First-principles data

Task: estimate the HSE06 on r2SCAN geometries result for an O atom (bonded to 2 In and 1 Zn; to 3 In and 1 Zn without the defect; 2.74 Å from the defect) at an O vacancy (charge 0; the missing O was bonded to 2 In, 1 Ga and 1 Zn; nearest metals Ga at 1.5 Å, Zn at 2.2 Å, In at 2.3 Å, In at 2.8 Å and Ga at 3.3 Å) in melt-quenched amorphous InGaZnO₄ (quench rate 270 K/ps) (remark: such values missed their lab check; a learned potential made the glass).
Answer: ¹⁷O quadrupole coupling C_Q (eQV_zz/h) -3.23 MHz